Simulation summary

W$_{2}$Al$_{3}$Ge (Amm2, no. 38) by r²SCAN (remark: doubtful: the cell and its end members may not have kept one structure) -> enthalpy of mixing ΔH$_{mix}$ from the I4/mmm end members WGe$_{2}$ and WAl$_{2}$ -27.46 meV per atom
W2AlGe3 (Amm2) by LDA (remark: doubtful: it includes the strain energy of another functional's geometry) -> enthalpy of mixing ΔH$_{mix}$ from the I4/mmm end members WGe$_{2}$ and WAl$_{2}$ -73.56 meV per atom